Formula & Symmetry & Case & Method & E_vac − E_VBM at the G0W0 level [eV] & one-shot GW electron affinity at the most stable facet [eV] \\
\hline
Pb3ZrTi2O12 & P2/c & (010) face & band alignment in G0W0 (on r²SCAN's bands) & 8.28 & 6.47 \\